Calculated properties

the gas-phase reaction Mo(MeCp)(CO)(NO) + SiH(OSiH3)3 → MoH(Si(OSiH3)3)(MeCp)(CO)(NO) (second reactant: a molecular model of a hydride; surface modeled: silica) was studied in ωB97X-D3(BJ) (remark: the bond is only partly broken in the product), where its net atomic charge of Mo in the product from Hirshfeld population analysis equals 0.34 e.

Within ωB97X-D3(BJ), the bimolecular gas-phase addition step SiH₂Cl₂ + MoOCl₃ → Mo(SiH₂ClO)Cl₄ is found to have a net atomic charge of Mo in the product from Hirshfeld population analysis of 0.74 e and a net atomic charge of Si in the product from Hirshfeld population analysis of 0.43 e.